Computed values

Crystal	Case	Functional	Remark	Activation barrier from the adsorbed reactant [eV]	Energy of the transition state relative to the gas-phase reactant [eV]
reaction Ir(cod)(Cp)* → Ir(cod)* + (Cp)* on Ir(100)	cod: 1,5-cyclooctadiene	rev-vdW-DF2	this method missed its lab check; DFT didn't follow the whole path	0.22	-1.56